First-principles data

## Sn₃Ge₄C in P3m1, No. 156, at a pressure of 6 GPa
r2SCAN results
remark: without LO-TO splitting
top zone-centre optical mode: 611 cm-1

## ZnN6 in P21/c, +1.5% biaxial strain in the (100) plane
HSE06+D3(BJ) results
calculated energy band gap: 4.89 eV

## Ge3Si4 in R3m
HSE12s results
calculated energy band gap: 0.91 eV

## Lu₂O₂S in P6₃/mmc, No. 194
PBEsol results
lowest optical phonon frequency at Γ (imaginary shown as negative): 55.76 cm-1
average electronic part of the relative permittivity: 5.433
lattice thermal conductivity (κxx + κyy + κzz)/3 at 300 K: 15.72 W/(m·K)
κL perpendicular to c at 300 K: 17.74 W/(m·K)
κL along the c axis at 300 K: 11.66 W/(m·K)
isotopically pure lattice thermal conductivity κ_pure at 300 K, averaged over x, y and z: 15.76 W/(m·K)